First-principles data

1. Si¹⁺–O–Si²⁺ diffusion pathway for Zn in Si(111)/SiO2 interface model E (across no. 14, θ_Si–O–Si = 130°): PET-MAD (a learned potential) formation energy referenced to the atom in crystalline Si 0.88 eV, migration barrier 1.21 eV
2. Si diffusion along the O–Si⁴⁺–O path at the SiO2/Si(110) interface (model D, hop around site 29, ∠Si–O–Si = 158° and 144°): PET-MAD (a learned potential) formation energy referenced to the atom in crystalline Si 4.23 eV, reaction energy of the hop -0.750 eV
3. O hopping along Si⁰-Si²⁺-O at a thick Si(001)/SiO2 interface, model D (entry 16: Si-Si 2.31 Å, Si-O-Si 132°): r2SCAN (CP2K, relaxed, mesh: 3) formation energy referenced to the atom in crystalline Si -0.592 eV, reaction energy of the hop 5.18 eV
4. P hopping along NH(for O)-Si⁴⁺-O at a Si(110)/SiO2 interface, model C (around 30: Si-O-Si 156° and 147°) at -3.0% strain: r2SCAN (VASP, on a learned potential's structure) formation energy referenced to the atom in crystalline Si 4.01 eV, reaction energy of the hop 0.477 eV
5. Si migration along the Si⁰–Ge–O path, with Ge substituting for Si³⁺, at the Si(001)/SiO2 interface (model A, entry 1, Si–Si distance 2.39 Å, Si–O–Si angle 118°): PET-MAD (a learned potential) formation energy referenced to the atom in crystalline Si 3.66 eV, reaction energy of the hop -0.499 eV
6. Ge migration along Si⁴⁺-O-Si⁴⁺ in amorphous SiO2 containing an oxygen vacancy (across site 28, Si-O-Si angle 136°): HSE06 formation energy referenced to the atom in crystalline Si 4.63 eV, reaction energy of the hop 0.446 eV, migration barrier 0.763 eV
7. Ge hopping along Si¹⁺-Sn(for Si²⁺)-O at a Si(110)/SiO2 interface, model D (entry 71: Si-Si 2.49 Å, Si-O-Si 163°) at +2.0% strain: r2SCAN (VASP, relaxed, arrangements: 3, spin orbit: False) formation energy referenced to the atom in crystalline Si 2.78 eV, reaction energy of the hop -1.40 eV
8. P migration along the O–Si⁴⁺–O path in a-SiO2 (model A, around site 27, Si–O–Si angles 126° and 129°): HSE06 formation energy referenced to the atom in crystalline Si 3.04 eV, reaction energy of the hop -0.613 eV, migration barrier 3.72 eV